First-principles data

| compound | case | theory | Ir-C distance in the transition state (breaking bond) [Å] | magnitude of the transition state's imaginary frequency (rigid slab) [cm-1] | net Bader charge on the adsorbate in the transition state [e] | zero-point correction to the forward barrier [eV] |
|---|---|---|---|---|---|---|
| elementary step Ir(CH2CCH2)(CO)3* → Ir(CO)3* + CH2CCH2* over Ir(111) in the presence of 6.2 preadsorbed CH3C species per nm² | slab cell with a surface area of 1.61 nm² | rev-vdW-DF2 | 2.67 | 93 | -0.73 | -0.01 |